First-principles data

Within HSE06 hybrid DFT, orthorhombic Ti3O3N2 (space group Amm2) is found to have a calculated band gap of 2.86 eV.
Within HSE06 hybrid DFT, triclinic Fr5SbTe4 (space group P1) is found to have a calculated band gap of 1.67 eV.
orthorhombic Cs3VSe4 (space group Pnma) was studied in HSE06 hybrid DFT, where its calculated band gap equals 2.40 eV.
monoclinic Ge15TeO32 (space group C2) was studied in r2SCANh, where its calculated band gap equals 2.24 eV.
Within HSE06 hybrid DFT, rhombohedral PbGd15O24 (space group R-3) is found to have a calculated band gap of 2.15 eV.
Within HSE06 hybrid DFT, Sr4HfTi3O12 (space group I41/a) is found to have a calculated band gap of 3.81 eV.
Within r2SCAN+rVV10, rhombohedral YInS2 (space group R-3m) is found to have a calculated band gap of 1.21 eV.
monoclinic InSe (space group C2/m) was studied in r2SCAN+rVV10, where its calculated band gap equals 1.26 eV. Experiment gives InSe (phase not stated) a band gap of 1.32 eV (0 K).